First-principles data

PBE+D3(BJ) run on TiSn3Se8 in No. 12, Sb at the Se position (Sb(Se)) (site 3 of 4), doped with 6.25% antimony finished: average distance from the dopant site to its 3 nearest neighbors = 2.728 Å, relative change in volume per atom = 4.541 %
rev-vdW-DF2 run on Mo2SeTe3 in P21/m, As substituting for Te (site 1 of 3), 16.7% As finished: average distance from the dopant site to its 3 nearest neighbors = 2.531 Å, relative change in volume per atom = -5.189 %
DFT (r2SCAN) run on AlB2-type ZrB2 in No. 191, Cl at the B position (Cl(B)), 1/16 substitution finished: average distance from the dopant site to its 3 nearest neighbors = 2.618 Å, relative change in volume per atom = 7.223 %
DFT-PBEsol run on 1T-PdTe2, Br at the Te position (Br(Te)), 1-in-18 doping, with +0.8% equibiaxial strain parallel to (0001) (remark: doubtful) finished: average distance from the dopant site to its 3 nearest neighbors = 2.738 Å